Calculated properties

Q: What does PBE0-D3(BJ)/SMD//B3LYP-D4 with no outer waters and a literature proton hydration energy give for the aqueous-phase deprotonation [Hg(C2H3N3)(H2O)5]²⁺ → [Hg(C2H3N3)(OH)(H2O)]⁺ + H⁺ + 3 H2O (ligand, in any protonation state: 1,2,4-triazole) (remark: the same calculation in ωB97M-V/SMD missed its lab check; the method's mean absolute error on like measurements is 4.1 log units)?
A: The pK_a at 25 °C is -5.7.

Q: What does RPBE//r2SCAN+rVV10 give for the etch step (*O)3Si(OH) + HCl(g) + H2O(g) → (*O)3SiCl + H2O(g) + H2O(g) (HCl replacing OH, with H2O as the proton's relay) on a-SiO2 with 4.1 OH/nm² (Si site, starting Si-O bonds (Å): 1.59, 1.61, 1.64, 1.65, cell 1.45 nm²) (remark: not checked against measurements; a proton is already shared or passed in the adsorbed state; one patch of a glass that a learned potential made; one site of one small amorphous model; the surface is metastable, as it has a lower form)?
A: The E_ads of both molecules together before reaction (negative if bound) is -0.52 eV.

Task: estimate the harmonic transition-state theory on optB88-vdW//rev-vdW-DF2 result for the reaction AlH3(N(CH3)3)* → AlH3* + N(CH3)3* on Al-terminated Al3Ta(110) precovered with 15.1 F per nm² (1.4 nm² cell) (remark: the same calculation in rev-vdW-DF2 missed its lab check on clean surfaces' barriers; the surface itself rearranges; the layer rearranges into a lower form than its reference; an adsorbed state may be short-lived; the layer has a lower arrangement that the search missed; counts from the reactant's rearranged layer; the top may be too high, as its layer is in a higher form than the reactant's; the search may have missed a lower arrangement of the layer; may include a further rebuilding of the surface; only an estimate, as no saddle converged; may be too fast, as any rise to the separated fragments isn't counted).
Answer: 200 °C forward rate constant, log10(k/s⁻¹) 7.8, 300 °C forward rate constant, log10(k/s⁻¹) 8.9 and 400 °C forward rate constant, log10(k/s⁻¹) 9.8

Task: estimate the r2SCAN+rVV10//rev-vdW-DF2 result for the reaction Ni(CH2CHCH2)(Cp)* → Ni(CH2CHCH)(Cp)* + H* on Ni-terminated δ-Ni2Si(100) (axes b < a < c) precovered with 4.8 I per nm² (A = 1.05 nm²) (remark: the same calculation in rev-vdW-DF2 missed its lab check on clean surfaces' barriers; the barrier may be too high, as the path starts above the reactants' lowest state; the layer rearranges into a higher form than its reference, and a lower one may exist).
Answer: activation barrier relative to the adsorbed reactant 1.24 eV and apparent activation energy relative to the gas-phase reactant 0.25 eV

Q: What does DFT (r2SCAN) give for an In atom (bonded to 6 O at 2.08 to 2.28 Å) in amorphous InGaZnO_x (In/Ga/Zn molar ratio 2/3/1) (pristine structure from quench run 3) (remark: such values missed their lab check, which had only other elements; a learned potential made the glass)?
A: The ¹¹⁵In NQCC (C_Q) is 232 MHz and the quadrupolar asymmetry parameter η_Q is 0.89.

Task: estimate the ωB97M-V/SMD//B3LYP-D4 result for the aqueous cleavage of the Si-N bond of SiF3-N(SiH3)2 (a cluster model of silicon nitride) by HF (4 further explicit waters, etchant at 1 mol/L, associative path) (remark: this method missed its lab check; in ωB97M-V/SMD it lies below a neighboring minimum, so is no barrier from that side).
Answer: ΔG_TS1 referenced to the separate reactants (Si–F bond making and H transfer, T = 25 °C) 30.5 kJ mol⁻¹

Q: What does r2SCAN+rVV10 give for a shorted capacitor of polar (Pca21) Hf0.5Zr0.5O2 (001) between W(110) electrodes (8 cation planes thick, ordered alloy, bcc W strained to fit the film, single domain, polarization counted from cubic fluorite, with Ge in place of all the outermost cations at its top interface, polarized toward the top interface, at the interface that the polarization points away from) (remark: not checked against measurements; an interface reacted)?
A: The d_int (last cation plane of the film to first plane of the electrode) is 2.78 angstrom, the vertical buckling in the electrode's terminating layer at the interface is 0.23 angstrom, the Bader charge summed over the near half of the electrode, per interface area is 3.17 e/nm², the average net Bader charge of the outermost O in the film is -1.26 e and the z(outermost O) − z(outermost cations) in the film (z pointing outward) is 1.47 angstrom.

Q: What does DFT (r2SCAN) give for a Ga atom (neighbours O at 1.75, 1.79 and 1.82 Å; nearest metal Ga at 2.84 Å; 2.15 Å from the defect) at an O vacancy (charge +2; the missing O was bonded to 2 Ga; nearest metals Ga at 2.2 Å, Ga at 2.7 Å, Ga at 2.9 Å, In at 3.4 Å and In at 3.5 Å) in amorphous indium gallium oxide with an atomic In:Ga ratio of 1:2 (remark: such values missed their lab check; a learned potential made the glass)?
A: The C_Q(⁷¹Ga) is 62.0 MHz and the quadrupolar asymmetry parameter η_Q is 0.48.

Q: What does DFT (r2SCAN) give for the complex formed by Si substituting for Al and Zr substituting for Al (Si_Al–Zr_Al) in α-aluminium oxide (charge 0, atom: Zr with 6 O at 2.04 to 2.18 Å and 1 Si at 2.52 Å, part of the defect)?
A: The net Bader charge on Zr in the ground state is 2.38 e.

Task: estimate the LC-ωPBE-D3(BJ)/SMD//B3LYP-D4 result for the aqueous cleavage of the B-O bond of B(OH)2-OSi(OH)3 (a cluster model of borosilicate glass) by OH⁻ (1 further explicit water, etchant at 1 mol/L, associative path) (remark: this method missed its lab check; with so few waters the barrier may be far off).
Answer: Gibbs free energy of activation ΔG‡ at 25 °C for the greatest climb from the reactants or any previously reached minimum 53.9 kJ mol⁻¹ and log10 k (Eyring, per bond, k in s⁻¹, 25 °C, 1 M etchant) 3.3

Task: estimate the r2SCAN+rVV10 with HSE06 band edges result for Li substituting for Al (Li_Al) in Al4AsSb3 in No. 215 (chemically ordered alloy).
Answer: ZPL (e⁻ capture at q = -1) 0.81 eV, E_rel (e⁻ capture at q = -1) 0.15 eV, mean phonon energy ħω for electron capture at q = -1 33 meV, lower limit on the Huang–Rhys factor for electron capture by a center of charge -1 4.7, classical electron capture barrier ΔE_b (initial charge -1) 0.71 eV and free-to-bound emission linewidth at 300 K (electron capture in charge state -1) 0.22 eV

Q: What does a mean-field microkinetic model on optB88-vdW//rev-vdW-DF2 (worse than guessing on published processes) give for Ti5Si3-on-Ti5Si3(0001) thermal ALD (Si/Ti-terminated starting surface, TiI4 pulse, then Si2Cl6 pulse, then H2 pulse) (doses: 10 Pa for 2 s then 100 Pa for 10 s then 100 Pa for 10 s, with 5 s purges) (remark: this model missed its lab check; some by-products' volatility is assumed; no growth of Ti5Si3; that may be false, as this functional puts deposition too far uphill)?
A: The net Si GPC at 200 °C is 0.037 atoms/nm² and the net Ti GPC at 200 °C is 0.037 atoms/nm².

Task: estimate the hybrid DFT (HSE06) result for Mg on Ti's site next to Mg on Ti's site in rutile TiO2 in P42/mnm (charge -1, spin 1/2, about C1 symmetry, nucleus: Mg with 6 O at 1.90 to 2.07 Å, part of the defect, 2.07 Å from the atom with the most spin) (remark: this charge is never the stable one).
Answer: atomic spin population (Voronoi partitioning) -0.001 electrons, N_s↑ − N_s↓ in the atom's PAW sphere -0.001 electrons and site-projected net spin of p character (PAW sphere) -0.001 electrons

Q: What does harmonic transition-state theory on r2SCAN+rVV10//rev-vdW-DF2 give for the reaction CH3OH* → CH3* + OH* on Ru(0001) precovered with 5.9 C2H5 per nm² (1.02 nm² cell) (remark: the same calculation in rev-vdW-DF2 missed its lab check on clean surfaces' barriers; the program warned about an electronic state; a lower path, on which other bonds change too, may exist)?
A: The 200 °C forward rate constant, log10(k/s⁻¹) is -10.6, the 300 °C forward rate constant, log10(k/s⁻¹) is -6.7, the 400 °C forward rate constant, log10(k/s⁻¹) is -3.9, the log₁₀(k_−1/s⁻¹), reverse step, per site with θ = 1 for each reacting adsorbate, T = 300 °C is -7.8 and the log10 of the reactive sticking probability at 300 °C, assuming no blocking by the layer is -19.0.

Q: What does transition-state theory on r2SCAN+rVV10 give for one triplet O2 molecule in Sc2O3 (amorphous) (at one cell's bottleneck, in a ring of 4 Sc and 4 O atoms, centred 1.84 Å from the nearest atom of the undisturbed glass, closest contact O to O 2.08 Å) (remark: not checked against measurements; a learned potential made the glass; bonds of the glass change; the search can miss sites where the gas takes an electron or reacts; for the intact gas, which may also react with the glass; the gas is partly an ion, which semilocal DFT favours; some of the gas's spin passes to the glass; a lower path may be missing; uncertain by an order of magnitude or more; a real film may be far more permeable)?
A: The common logarithm of that cell's permeation coefficient in mol/(m s Pa) for a dilute gas at 25 °C is -86.9, the common logarithm of that cell's permeation coefficient in mol/(m s Pa) for a dilute gas at 200 °C is -60.8 and the common logarithm of that cell's permeation coefficient in mol/(m s Pa) for a dilute gas at 400 °C is -47.5.

Task: estimate the DFT-PBEsol result for cobalt metal (Co) in No. 194 (under uniaxial tension along [0001], all other stress components relaxed) (remark: past the first instability in PBEsol).
Answer: E_strain at tensile strain ε = 27.5% 514.7 meV per atom, E_strain at tensile strain ε = 30% 576.2 meV per atom, E_strain at tensile strain ε = 32.5% 637.0 meV per atom and E_strain at tensile strain ε = 35% 696.8 meV per atom

Task: estimate the HSE06 ΔSCF on r2SCAN+rVV10 geometries result for an N atom (in C9H17N2Zr; bonded to 2 C and Zr, and to Ga of the surface) of the adsorbed product of the step O-H* + ZrCp(NMe2)3 → O-Zr(C5H5)(NMe2)2* + HNMe2 on (010) β-Ga2O3 hydroxylated to 5.8 bridging and 5.8 terminal OH/nm² (surface concentration Γ = 0.73 nm⁻²) (remark: its lab check passed, but had no case like this; the product may have lower forms).
Answer: BE(N 1s) relative to E_vac of the surface prior to adsorption (single-line experimental calibration) 402.95 eV

Q: What does r2SCAN ΔSCF give for F on O's site next to interstitial H in ZrSiO4 in I41/amd (charge 0, atom: O with 1 Si at 1.65 Å and 2 Zr at 2.11 to 2.17 Å, 2.2 Å from the defect) (remark: such values missed their lab check)?
A: The O 1s binding energy shift with respect to the pristine bulk is -0.49 eV, the initial-state O 1s binding-energy shift with respect to the pristine crystal is -0.38 eV and the final-state term of the O 1s CLS (referenced to the defect-free bulk) is -0.11 eV.

Task: estimate the optB88-vdW//rev-vdW-DF2 result for the reaction Ti(CH3)2Cp2* → Ti(CH3)Cp2* + CH3* on Si-terminated C54-TiSi2(111) precovered with 13.2 H per nm² (A = 1.82 nm²) (remark: the same calculation in rev-vdW-DF2 missed its lab check on clean surfaces' barriers; the layer has a lower arrangement that the search missed; the surface itself rearranges; counts from the reactant's rearranged layer; the top may be too high, as its layer is in a higher form than the reactant's; the search may have missed a lower arrangement of the layer; may include a further rebuilding of the surface; only an estimate, as no saddle converged).
Answer: change in transition-state energy from the clean surface, with both energies relative to the gas 0.75 eV

Q: What does PW6B95-D3(BJ)//ωB97X-D3(BJ) give for the product complex of the gas-phase protolysis Co(Me-amd)2 + HCl → Co(Me-amd)Cl + HMe-amd (quartet; HMe-amd: N,N'-dimethylacetamidine, Me-amd: N,N'-dimethylacetamidinate) (remark: not checked against measurements)?
A: The relative enthalpy ΔH at 298 K (isolated reactants taken as zero) is -157.6 kJ mol⁻¹.

Task: estimate the r2SCAN on r2SCAN+rVV10 geometries result for a surface Si atom (bonded to O and 2 N, and to O of the adsorbate; 1.5 Å below the adsorbate-free surface's top heavy atom) beside reacted O2 (split into O (on N) and O (on Si)) on amorphous Si2N2O with 1.7 NH2, 3.4 OH and 3.4 NH per nm² (coverage 0.85 per nm²) (remark: one small patch, and a learned potential made the glass; the surface is metastable, as it has a lower form; other products may be lower).
Answer: Si Bader charge (ground state) 3.16 e and Bader charge on core-ionised Si, counting the hole's positive charge 3.27 e

Task: estimate the r2SCAN with half a core hole result for an O atom (neighbours Ga at 1.85 Å (which has 4 O), Zn at 1.90 Å (4 O), Ga at 1.93 Å (3 O); 3.07 Å from the defect) at an O vacancy (charge 0; the missing O was bonded to 1 Ga and 2 Zn; nearest metals Zn at 1.6 Å, Ga at 1.6 Å, Zn at 2.1 Å, Zn at 3.3 Å and Ga at 3.3 Å) in amorphous InGaZnO_x (In/Ga/Zn molar ratio 1/1/2) (broadening width 1 eV, energies corrected to reproduce the experimental peak in ZnO) (remark: not checked against measurements; a learned potential made the glass; includes a lasting rearrangement of the glass).
Answer: peak absorption cross section at the oxygen K edge (1st peak out of 3) 1.14 Mb, O K-edge XAS peak cross-section (peak 2 of 3) 1.20 Mb and absolute height of the 3rd of 3 oxygen K-edge absorption peaks 0.41 Mb

Q: What does rev-vdW-DF2 give for the band of the bend of CH bonded to two C and three W (mixed with the C-C stretch of CH bonded to two C and two W; bend of CH bonded to two C and W; the 2nd highest in wavenumber of 3 such; one mode per cell) at the reacting site after the step RuCp2 → Ru(C5H5)* + C5H5* on bare W(110) surface (simulation cell of 1.1 nm²) (remark: not checked against measurements; the product may have lower forms)?
A: The integrated IR absorption intensity per cell, polarised along the surface normal is 0.0 km/mol.

Q: What does rev-vdW-DF2 give for the reaction CoCp2* → Co(Cp)* + (Cp)* on Co/Si-terminated CoSi(100) precovered with 6.4 Cl per nm² (A = 1.56 nm²) (remark: this method missed its lab check on clean surfaces' barriers; the clean surface's value is doubtful; DFT didn't follow the whole path; it binds differently on the clean surface)?
A: The change in transition-state energy from the clean surface, with both energies relative to the gas is 0.29 eV.